First-principles data

[r2SCAN] Fe2CoRuSb8 [P2/m]: ρ = 8.34 g/cm³, energy relative to competing phases = 75 meV atom⁻¹, cohesive energy of the solid = 3.44 eV atom⁻¹, N(EF) = 0.27 per eV per atom
[r2SCAN+rVV10] In2TaNb2S6 [R32]: total magnetic moment per atom = 0.0 μB/atom
[r2SCAN] BaHfF6 [R-3]: mean atomic volume = 15 Å3/atom
[r2SCAN] ZrW2 [P63/mmc], treated as non-magnetic: incompressibility = 221 GPa
[r2SCAN+U] LaFeRhO6 [P21/m]: mean atomic volume = 13 Å3/atom
[r2SCAN] NaAlS2 [P41212]: ρ = 2.13 g/cm³, cohesive energy of the solid = 4.04 eV atom⁻¹
[r2SCAN] RaCaSn [Pnma]: total magnetic moment per atom = 0.0 μB/atom
[perturbation theory for the Raman spectrum (r2SCAN, on optB86b-vdW's modes)] scheelite-type RbReO4: absolute Raman efficiency of the dominant line at wavenumbers greater than 50 cm⁻¹ = 147.9 10⁻⁹ per cm and steradian, total Raman efficiency S_tot for shifts above 50 cm⁻¹ without LO lines = 416.5 10⁻⁹ per cm and steradian, integrated intensity of the dominant Raman line normalised to the sum over all lines above 50 cm⁻¹ (LO lines excluded) = 36 %
[PBE] Cs2NaMn3F12 [R-3]: computed band gap = 1.2 eV
[r2SCAN+rVV10] Rb2Tl2Se5 [C2/c]: computed Eg (direct) = 1.39 eV
[r2SCAN] Lu2Rh15In2 [R-3m]: total magnetic moment per atom = 0.0 μB/atom
[r2SCAN] Tl3AsSe3 [R3m]: ρ = 7.28 g/cm³, energy relative to competing phases = 7 meV atom⁻¹, cohesive energy of the solid = 2.77 eV atom⁻¹; vs observed: density 7.83 g/cm³
[r2SCAN] GdTiTeI5 [P1]: ρ = 4.89 g/cm³, energy relative to competing phases = 84 meV atom⁻¹, cohesive energy of the solid = 3.32 eV atom⁻¹
[r2SCAN+rVV10] LiMnCo2 [Fm-3m]: formation energy per atom = 0.3 eV atom⁻¹
[r2SCAN+D4] IrAsI [P-3m1]: mean atomic volume = 24 Å3/atom
[r2SCAN] La5Pt2In4 [Pbam]: total magnetic moment per atom = 0.0 μB/atom
[r2SCAN] BaAl2Si2 [P4/nmm]: ρ = 3.73 g/cm³, energy relative to competing phases = 115 meV atom⁻¹, cohesive energy of the solid = 3.97 eV atom⁻¹, N(EF) = 0.35 per eV per atom
[r2SCAN] CsCaAcTe3 [Cmcm]: mean atomic volume = 46 Å3/atom
[r2SCAN] BaLu2O4 [Cmcm]: total magnetic moment per atom = 0.0 μB/atom
[r2SCAN+rVV10] CsTiNbO5 [Pnma]: ρ = 4.81 g/cm³, energy relative to competing phases = -18 meV atom⁻¹, cohesive energy of the solid = 6.37 eV atom⁻¹
[r2SCANh] CsAgMnF6 [Imma]: formation energy per atom = -2.5 eV atom⁻¹
[r2SCAN+U] CrWCl4F2 [P4/m]: computed Eg (direct) = 1.04 eV
[r2SCAN] BaHg2Bi2 [P4/nmm]: mean atomic volume = 34 Å3/atom
[PBEsol against the same mixture] cubic K2SiH6 [Fm-3m], compare: mixture: formation energy with respect to competing phases (PBEsol) = -80 meV atom⁻¹